{"formula": "monoclinic HfO2", "sg": "P2_1/c, monoclinic", "case": "Hf-site In adjacent to Hf-site Sn", "xc": "r2SCAN meta-GGA", "association energy (positive means attraction) for In_Hf^{-} + Sn_Hf^{0} ⇌ (In_Hf-Sn_Hf)^{-} [eV]": 0.06, "association energy (positive means attraction) for In_Hf^{-} + Sn_Hf^{2-} ⇌ (In_Hf-Sn_Hf)^{3-} [eV]": -0.22}